Relaxed structures from a DFT study of these cases:
- a 2-atom Nb cluster on α-cristobalite SiO2(101) with 2.4 OSiMe3 and 2.4 OH per nm²
- a single Nb adatom on α-cristobalite SiO2(101) with 2.4 OSiMe3 and 2.4 OH per nm²
- a 3-atom Nb cluster on α-cristobalite SiO2(101) with 2.4 OSiMe3 and 2.4 OH per nm²
- a 4-atom Nb cluster on α-cristobalite SiO2(101) with 2.4 OSiMe3 and 2.4 OH per nm²
- a 5-atom Nb cluster on α-cristobalite SiO2(101) with 2.4 OSiMe3 and 2.4 OH per nm²
- a 6-atom Nb cluster on α-cristobalite SiO2(101) with 2.4 OSiMe3 and 2.4 OH per nm²

They can include metastable forms and reference structures, such as a clean host or a free molecule. Learned potentials proposed many of the starting structures, and made any amorphous part.

A slab (C12H48Nb6O64Si36), relaxed in PBEsol with the first 40 atoms held:
166
Lattice="12.8567 0 0 -2.0524 12.6918 0 0 0 30.6" pbc="T T F"
H 7.08 2.814 2
H 3.353 5.987 2
H -0.375 9.16 2
H 8.755 12.333 2
H 1.73 0.184 2.474
H 10.859 3.357 2.474
H 7.132 6.53 2.474
H 3.405 9.703 2.474
O 5.86 1.102 3.332
O 2.133 4.275 3.332
O 11.262 7.448 3.332
O 7.535 10.621 3.332
Si 6.589 2.542 3.355
Si 2.862 5.715 3.355
Si -0.866 8.888 3.355
Si 8.264 12.061 3.355
Si 2.254 0.294 3.843
O 9.266 0.518 3.774
Si 11.383 3.467 3.843
O 5.539 3.691 3.774
Si 7.656 6.64 3.843
O 1.812 6.864 3.774
Si 3.929 9.813 3.843
O 10.942 10.037 3.774
O 0 2.816 3.898
O 9.129 5.989 3.898
O 5.402 9.162 3.898
O 1.675 12.335 3.898
Si 5.232 0.017 4.345
O 2.383 1.84 4.29
Si 1.505 3.19 4.345
O 11.512 5.013 4.29
Si 10.634 6.363 4.345
O 7.785 8.186 4.29
Si 6.907 9.536 4.345
O 4.058 11.358 4.29
O 7.806 2.577 4.414
O 4.078 5.75 4.414
O 0.351 8.923 4.414
O 9.48 12.096 4.414
Si 1.649 8.066 4.846
Si 9.113 1.72 4.852
O 10.409 2.688 4.88
Si 5.382 4.896 4.853
O 6.685 5.858 4.881
O 2.959 9.021 4.881
Si 10.785 11.237 4.853
O -0.766 12.194 4.878
O 10.702 7.031 5.836
O 6.915 10.241 5.809
O 5.187 0.561 5.894
O 1.503 3.711 5.875
O 8.95 1.127 6.347
O 1.436 7.444 6.323
O 10.659 10.582 6.335
O 5.236 4.318 6.362
O 5.809 8.479 7.35
Si 6.491 9.941 7.337
O 9.598 5.306 7.406
Si 10.326 6.743 7.386
Si 4.856 0.39 7.48
Si 1.141 3.54 7.45
O 11.269 0.669 7.631
O 3.696 6.9 7.604
Si 9.786 1.276 7.741
Si 2.225 7.583 7.73
Si -1.406 10.832 7.734
O 7.462 3.855 7.769
Si 5.982 4.497 7.794
O 0.097 4.73 7.796
O 0.017 10.061 7.785
O 2.118 11.664 7.822
O 0.516 2.148 7.902
O 9.274 7.867 7.935
O 5.458 11.032 7.938
O 3.847 1.558 8.011
O -1.212 12.383 8.077
O 9.851 2.825 8.233
O 2.464 9.126 8.161
O 6.231 0.572 8.348
O 2.522 3.833 8.274
Si 8.954 4.157 8.345
O 6.111 6.051 8.265
Si 5.116 7.334 8.258
O 7.821 10.027 8.259
O 11.59 6.828 8.393
Si 1.448 10.356 8.538
Si 12.613 0.869 8.671
O 8.889 0.469 8.845
Si 9.072 9.196 8.815
Si 3.694 2.916 8.894
O 5.102 3.717 8.905
Si 0.005 5.922 8.873
O 1.342 6.851 8.869
O 10.439 10.123 8.857
Si 5.425 12.358 8.881
O 4.938 7.823 9.807
O 8.954 4.596 9.918
H 4.333 8.577 9.925
O 1.316 10.447 10.137
H 4.643 0.641 10.243
H 8.39 5.342 10.179
O -0.144 5.359 10.383
O 8.861 8.953 10.407
O 5.189 11.981 10.442
O 3.364 2.589 10.461
H 2.029 11.842 10.501
H -0.835 8.292 10.645
H 8.154 2.332 10.748
O 4.032 0.114 10.793
Nb 1.669 0.393 10.893
H 6.384 2.237 10.891
Nb 11.586 0.403 11.042
H 4.268 5.606 10.968
Nb 10.386 10.837 11.034
H 10.56 7.386 11.059
C 7.33 2.003 11.403
H 5.69 4.627 11.403
C 11.548 7.677 11.433
H 6.264 10.213 11.427
C 4.666 4.897 11.709
H 7.422 6.443 11.722
H 7.839 11.925 11.721
Si 7.559 0.201 11.819
H 1.181 3.741 11.817
Si -0.238 6.225 11.81
H 1.532 7.924 11.823
H 5.798 8.544 11.807
Nb -0.039 10.823 11.765
Si 3.638 3.362 11.943
H 2.278 6.322 11.966
Si 8.233 8.754 11.962
C 6.485 9.357 12.081
H 9.15 6.398 12.228
H 7.389 2.623 12.314
C 1.427 6.933 12.297
C 8.196 6.928 12.345
H 11.438 8.326 12.318
C 9.359 0.011 12.35
H 9.881 1.008 12.369
Nb 0.186 1.713 12.584
C 1.942 3.712 12.629
H 10.868 4.712 12.649
H 4.727 5.421 12.679
H 10.53 10.205 12.877
H 3.349 12.254 12.86
H 5.442 1.947 12.988
C 11.773 5.161 13.091
H 6.28 9.652 13.123
C 9.373 9.742 13.075
C 4.409 2.24 13.199
H 1.863 4.647 13.201
C 4.41 12.206 13.152
Nb -1.375 12.314 13.238
H 3.788 1.332 13.311
H 4.67 11.152 13.337
H 1.779 2.883 13.376
H 7.868 6.793 13.39
H 1.503 7.077 13.388
H 7.384 12.327 13.382
H -0.469 4.34 13.497
H 8.796 10.502 13.627
H 9.769 9.033 13.828
H 11.464 5.788 13.945
H 6.588 0.067 14.096
H 4.394 2.782 14.161

A slab (C12H48Nb6O64Si36), relaxed in rev-vdW-DF2 with the first 40 atoms held:
166
Lattice="12.8567 0 0 -2.0524 12.6918 0 0 0 30.6" pbc="T T F"
H 7.08 2.814 2
H 3.353 5.987 2
H -0.375 9.16 2
H 8.755 12.333 2
H 1.73 0.184 2.474
H 10.859 3.357 2.474
H 7.132 6.53 2.474
H 3.405 9.703 2.474
O 5.86 1.102 3.332
O 2.133 4.275 3.332
O 11.262 7.448 3.332
O 7.535 10.621 3.332
Si 6.589 2.542 3.355
Si 2.862 5.715 3.355
Si -0.866 8.888 3.355
Si 8.264 12.061 3.355
Si 2.254 0.294 3.843
O 9.266 0.518 3.774
Si 11.383 3.467 3.843
O 5.539 3.691 3.774
Si 7.656 6.64 3.843
O 1.812 6.864 3.774
Si 3.929 9.813 3.843
O 10.942 10.037 3.774
O 0 2.816 3.898
O 9.129 5.989 3.898
O 5.402 9.162 3.898
O 1.675 12.335 3.898
Si 5.232 0.017 4.345
O 2.383 1.84 4.29
Si 1.505 3.19 4.345
O 11.512 5.013 4.29
Si 10.634 6.363 4.345
O 7.785 8.186 4.29
Si 6.907 9.536 4.345
O 4.058 11.358 4.29
O 7.806 2.577 4.414
O 4.078 5.75 4.414
O 0.351 8.923 4.414
O 9.48 12.096 4.414
Si 5.382 4.896 4.845
Si 9.094 1.698 4.851
O 10.401 2.668 4.879
O 6.688 5.857 4.891
Si 1.651 8.07 4.852
O 2.964 9.023 4.891
Si 10.777 11.236 4.871
O -0.765 12.189 4.883
O 7.035 10.276 5.785
O 5.303 0.664 5.853
O 1.522 3.73 5.895
O 10.588 6.914 5.9
O 8.837 0.931 6.259
O 5.222 4.31 6.35
O 1.454 7.494 6.355
O 10.614 10.588 6.355
O 5.945 8.463 7.22
Si 6.606 9.937 7.298
Si 4.854 0.372 7.393
O 1.994 11.66 7.356
Si 1.382 3.518 7.511
O 7.611 3.965 7.49
Si 10.413 6.727 7.508
O 3.781 7.042 7.517
Si 9.686 1.08 7.639
O 9.925 2.699 7.747
Si 6.106 4.513 7.695
Si 2.305 7.68 7.729
O -0.03 9.952 7.715
Si -1.445 10.781 7.763
O 5.535 11.019 7.836
O 11.006 0.236 7.882
O 9.843 5.278 7.933
O 3.913 1.577 7.955
O 0.96 2.046 7.973
O 0.248 4.594 8.044
O 9.365 7.811 8.137
O 6.156 6.053 8.208
Si 5.223 7.38 8.177
O 2.433 9.22 8.246
O -1.055 12.274 8.153
O 2.8 3.92 8.253
Si 9.045 3.928 8.26
O -1.014 6.905 8.258
O 7.868 9.966 8.305
Si 1.396 10.492 8.321
O 6.099 0.347 8.446
O 8.686 0.58 8.907
Si 3.937 2.924 8.862
O 5.405 3.631 8.867
Si 0.165 5.981 8.882
O 1.545 6.824 8.877
O 10.465 10.099 8.945
Si 5.366 12.218 8.923
Si 9.107 9.18 8.963
Si 0.511 0.872 9.123
O 5.089 7.892 9.721
O 8.717 3.716 9.891
H 4.648 8.747 9.875
O 1.296 10.979 9.871
Nb 11.004 0.551 10.037
H 7.772 3.619 10.123
H 0.723 11.762 10.065
H -0.425 8.669 10.202
O 1.797 0.752 10.313
H 2.498 1.454 10.339
H 7.673 6.208 10.322
O 3.663 2.581 10.436
O 5.246 11.564 10.398
Nb 12.251 3.231 10.513
O -0.075 5.6 10.472
O 8.798 9.071 10.579
H 10.925 7.921 10.778
H 9.341 6.075 10.945
H 6.03 1.555 11.03
C -0.923 8.227 11.077
Nb 9.857 11.263 11.087
C 8.307 6.349 11.21
H 2.495 7.139 11.226
H 5.127 5.214 11.344
Nb 10.3 2.838 11.388
H 7.775 1.664 11.46
H 2.144 4.979 11.561
Si 0.042 6.791 11.738
H 6.091 9.415 11.65
C 6.786 1.275 11.778
Si 8.184 8.087 11.847
H -1.017 9.039 11.822
Nb 0.117 1.029 11.94
H 6.225 3.901 11.851
H 2.574 11.293 11.878
Si 3.802 3.227 12.002
H 7.969 5.643 11.985
C 1.794 7.421 12.026
H 1.744 8.522 12.036
Si 4.937 12.121 11.965
C 5.266 4.391 12.063
H 5.74 7.739 12.11
C 2.273 4.214 12.335
C 6.43 8.577 12.272
H 1.357 3.583 12.351
H 3.681 10.106 12.602
C 3.435 11.18 12.553
H 6.554 1.755 12.738
H 7.243 11.362 12.65
H 4.357 0.907 12.793
H 2.211 7.087 12.986
H 5.333 4.836 13.07
H 11.089 5.791 13.117
C 6.374 11.835 13.136
Nb -1.891 11.857 13.095
C 3.83 1.783 13.186
H 2.34 4.713 13.316
C -0.703 6.028 13.264
H 10.282 8.141 13.256
H 6.372 8.889 13.325
H 2.795 1.468 13.412
C 9.208 8.308 13.391
H 8.801 0.105 13.519
H -0.203 5.091 13.548
H 3.142 11.492 13.567
H 9.069 9.316 13.812
H 6.072 11.213 13.993
H 4.3 2.067 14.141
H -0.616 6.739 14.103
H 8.836 7.576 14.13

A slab (C12H48Nb6O64Si36), relaxed in PBEsol with the first 40 atoms held:
166
Lattice="12.8567 0 0 -2.0524 12.6918 0 0 0 30.6" pbc="T T F"
H 7.08 2.814 2
H 3.353 5.987 2
H -0.375 9.16 2
H 8.755 12.333 2
H 1.73 0.184 2.474
H 10.859 3.357 2.474
H 7.132 6.53 2.474
H 3.405 9.703 2.474
O 5.86 1.102 3.332
O 2.133 4.275 3.332
O 11.262 7.448 3.332
O 7.535 10.621 3.332
Si 6.589 2.542 3.355
Si 2.862 5.715 3.355
Si -0.866 8.888 3.355
Si 8.264 12.061 3.355
Si 2.254 0.294 3.843
O 9.266 0.518 3.774
Si 11.383 3.467 3.843
O 5.539 3.691 3.774
Si 7.656 6.64 3.843
O 1.812 6.864 3.774
Si 3.929 9.813 3.843
O 10.942 10.037 3.774
O 0 2.816 3.898
O 9.129 5.989 3.898
O 5.402 9.162 3.898
O 1.675 12.335 3.898
Si 5.232 0.017 4.345
O 2.383 1.84 4.29
Si 1.505 3.19 4.345
O 11.512 5.013 4.29
Si 10.634 6.363 4.345
O 7.785 8.186 4.29
Si 6.907 9.536 4.345
O 4.058 11.358 4.29
O 7.806 2.577 4.414
O 4.078 5.75 4.414
O 0.351 8.923 4.414
O 9.48 12.096 4.414
Si 1.654 8.077 4.849
Si 10.774 11.238 4.847
Si 9.108 1.714 4.86
O 10.404 2.683 4.885
Si 5.374 4.894 4.863
O 6.687 5.845 4.88
O 2.965 9.024 4.879
O -0.763 12.174 4.878
O 5.274 0.582 5.878
O 1.611 3.765 5.865
O 10.697 6.9 5.889
O 6.991 10.13 5.856
O 10.454 10.616 6.303
O 8.916 1.087 6.355
O 5.127 4.369 6.374
O 1.409 7.589 6.364
O 0.215 2.075 7.291
O 5.467 8.526 7.258
Si 6.787 9.466 7.316
Si 5.12 0.006 7.389
Si 1.427 3.13 7.361
O 9.178 5.384 7.407
Si 10.512 6.314 7.395
O 1.778 11.707 7.429
O 8.049 8.565 7.797
O -0.363 10.111 7.838
Si 11.053 10.878 7.783
O 4.39 11.85 7.816
Si 9.454 1.297 7.869
O 2.753 2.329 7.872
Si 5.652 4.575 7.897
O 11.761 5.429 7.916
Si 1.921 7.754 7.889
O 7.114 3.897 8.019
O 3.389 7.092 8.003
O 10.927 0.721 8.182
O 9.479 2.877 8.235
O -1.557 12.41 8.157
Si 8.627 4.25 8.43
O 1.264 4.376 8.408
O 5.768 6.123 8.36
Si 4.904 7.493 8.388
Si 1.067 10.612 8.39
O 6.63 10.643 8.411
O 4.997 1.204 8.473
O 10.358 7.541 8.45
O 2.015 9.289 8.458
Si 12.492 1.261 8.649
O 0.871 6.957 8.803
O 9.978 10.13 8.802
O 8.473 0.513 8.938
O 4.659 3.815 8.921
Si 0.19 5.477 8.914
Si 9.262 8.645 8.863
Si 5.595 11.789 8.897
Si 3.945 2.354 8.961
H 10.951 3.062 9.147
O 11.905 2.899 9.315
O 5.014 8.147 9.871
O 0.764 11.312 9.865
O 8.823 4.739 9.963
H 5.038 9.116 9.97
O 8.787 8.535 10.406
H -0.11 8.621 10.416
O 5.079 11.363 10.368
Nb 0.787 0.012 10.525
O 3.54 2.049 10.501
O -0.123 5.389 10.514
H 9.234 4.115 10.602
H 1.436 11.235 10.576
Nb 10.636 0.3 10.72
H 6.451 1.608 10.93
Nb 9.67 10.991 10.983
Nb -0.118 2.303 11.134
H 2.695 5.924 11.115
H 2.483 7.675 11.143
H 4.604 4.863 11.335
H 11.29 8.072 11.264
C -0.475 8.172 11.35
H 1.341 4.002 11.564
H 8.056 1.351 11.7
Si 0.334 6.529 11.687
C 2.197 6.743 11.656
H 2.766 10.449 11.655
H 2.212 12.2 11.691
C 6.965 1.142 11.786
H 10.191 6.16 11.824
H 6.242 7.15 11.81
Si 4.67 11.995 11.878
Si 3.484 2.737 12.026
H 5.767 3.713 12.024
Si 8.531 8.057 12.006
C 4.744 4.11 12.124
H 6.2 8.896 12.14
C 2.895 11.444 12.118
H 8.554 5.618 12.234
H -0.265 8.879 12.172
C 1.774 3.409 12.396
C 9.295 6.412 12.407
C 6.723 7.961 12.376
H 6.631 1.632 12.714
Nb 10.93 1.847 12.726
H 2.621 6.773 12.672
H 1.103 2.586 12.821
H 10.429 9.472 12.887
H 8.852 10.459 12.885
Nb 10.26 12.661 12.857
C 9.329 9.422 13.026
H 6.779 11.504 13.029
H 4.672 4.617 13.101
H 1.829 4.123 13.236
H -0.666 4.84 13.228
H 2.62 11.347 13.179
C -0.245 5.859 13.338
C 5.709 11.318 13.253
H 2.972 0.727 13.351
H 4.742 1.044 13.427
C 3.75 1.511 13.399
H 9.565 6.392 13.476
H 6.601 7.754 13.453
H 5.546 10.252 13.47
H -1.031 6.501 13.765
H 0.58 5.816 14.067
H 9.152 9.244 14.101
H 5.461 11.892 14.164
H 3.611 2.064 14.345

A slab (C12H48Nb6O64Si36), relaxed in rev-vdW-DF2 with the first 40 atoms held:
166
Lattice="12.8567 0 0 -2.0524 12.6918 0 0 0 30.6" pbc="T T F"
H 7.08 2.814 2
H 3.353 5.987 2
H -0.375 9.16 2
H 8.755 12.333 2
H 1.73 0.184 2.474
H 10.859 3.357 2.474
H 7.132 6.53 2.474
H 3.405 9.703 2.474
O 5.86 1.102 3.332
O 2.133 4.275 3.332
O 11.262 7.448 3.332
O 7.535 10.621 3.332
Si 6.589 2.542 3.355
Si 2.862 5.715 3.355
Si -0.866 8.888 3.355
Si 8.264 12.061 3.355
Si 2.254 0.294 3.843
O 9.266 0.518 3.774
Si 11.383 3.467 3.843
O 5.539 3.691 3.774
Si 7.656 6.64 3.843
O 1.812 6.864 3.774
Si 3.929 9.813 3.843
O 10.942 10.037 3.774
O 0 2.816 3.898
O 9.129 5.989 3.898
O 5.402 9.162 3.898
O 1.675 12.335 3.898
Si 5.232 0.017 4.345
O 2.383 1.84 4.29
Si 1.505 3.19 4.345
O 11.512 5.013 4.29
Si 10.634 6.363 4.345
O 7.785 8.186 4.29
Si 6.907 9.536 4.345
O 4.058 11.358 4.29
O 7.806 2.577 4.414
O 4.078 5.75 4.414
O 0.351 8.923 4.414
O 9.48 12.096 4.414
Si 1.652 8.075 4.85
Si 9.107 1.711 4.871
O 10.407 2.681 4.894
Si 5.369 4.892 4.868
O 6.69 5.84 4.892
O 2.965 9.026 4.89
Si 10.771 11.234 4.856
O -0.762 12.174 4.889
O 5.277 0.615 5.866
O 1.611 3.751 5.879
O 10.72 6.9 5.894
O 7.02 10.12 5.863
O 10.439 10.599 6.309
O 8.912 1.081 6.368
O 5.064 4.37 6.373
O 1.399 7.555 6.355
O 5.52 8.464 7.227
O 0.203 2.069 7.323
Si 6.829 9.429 7.316
O 1.778 11.676 7.347
Si 1.442 3.102 7.376
O 9.218 5.326 7.362
Si 10.549 6.269 7.387
Si 3.079 12.662 7.351
O 4.405 11.786 7.718
O 8.089 8.525 7.813
O -0.345 10.074 7.812
Si 11.06 10.836 7.789
Si 9.438 1.262 7.896
O 2.763 2.27 7.878
O 7.103 3.847 7.891
Si 5.637 4.536 7.884
O 11.803 5.381 7.909
Si 1.948 7.722 7.867
O 3.415 7.047 7.96
O 10.918 0.693 8.202
O -1.557 12.37 8.18
O 9.448 2.838 8.306
Si 1.097 10.584 8.337
Si 8.593 4.22 8.376
O 5.785 6.074 8.394
Si 4.928 7.457 8.37
O 2.059 9.267 8.42
O 6.65 10.601 8.419
O 5.018 1.129 8.482
O 1.301 4.336 8.451
O 10.39 7.468 8.477
Si 12.478 1.238 8.677
O 0.899 6.939 8.797
O 10.021 10.069 8.833
Si 5.569 11.731 8.849
O 8.427 0.465 8.934
O 4.681 3.75 8.928
Si 0.222 5.455 8.927
Si 9.301 8.584 8.892
Si 3.965 2.286 8.964
H 10.94 3.057 9.253
O 11.891 2.879 9.394
O 5.013 8.158 9.837
O 0.843 11.313 9.814
O 8.654 4.79 9.902
H 4.948 9.129 9.912
O 4.953 11.27 10.276
O 8.852 8.451 10.444
H -0.114 8.631 10.375
O 3.57 1.971 10.509
O -0.086 5.409 10.536
H 1.449 11.097 10.547
Nb -1.23 12.689 10.543
H 9.007 4.194 10.591
Nb 10.67 0.245 10.863
H 2.783 5.975 10.912
H 2.585 7.721 11.042
Nb 9.763 10.961 11.083
H 6.367 1.434 11.198
Nb -0.086 2.269 11.203
H 4.685 4.805 11.365
H 6.557 6.456 11.433
H 11.392 8.144 11.408
C -0.37 8.219 11.359
H 10.357 5.964 11.497
C 2.322 6.767 11.522
H 1.468 3.971 11.555
H 8.061 1.109 11.669
Si 0.454 6.568 11.667
H 2.71 10.235 11.753
C 7.003 0.898 11.92
H 5.886 3.625 11.92
Si 4.658 11.749 11.866
H 2.164 11.972 11.853
Si 3.575 2.668 12.035
Si 8.589 7.729 11.959
H 6.097 8.068 12.005
C 4.873 4.015 12.104
H -0.058 8.945 12.129
C 6.808 7.25 12.152
C 2.888 11.225 12.211
C 9.632 6.211 12.284
C 1.893 3.411 12.408
H 8.979 5.335 12.421
H 2.81 6.747 12.51
H 6.816 10.962 12.762
H 6.844 1.318 12.924
Nb 10.99 1.797 12.878
H 1.188 2.655 12.875
H 8.714 10.066 13.015
C 5.76 10.835 13.05
Nb 10.33 12.612 12.979
H 4.87 4.479 13.104
H 5.511 9.765 13.104
H 1.993 4.155 13.215
H 10.183 6.343 13.225
H 6.675 6.839 13.168
C 9.124 9.041 13.2
H 10.224 9.101 13.272
H 2.704 11.111 13.29
H 3.038 0.662 13.384
C 3.815 1.443 13.423
H -0.53 4.987 13.352
C -0.008 5.958 13.387
H 4.802 0.974 13.473
H -0.669 6.682 13.885
H 0.883 5.846 14.023
H 5.638 11.265 14.057
H 8.753 8.771 14.204
H 3.67 2.008 14.36
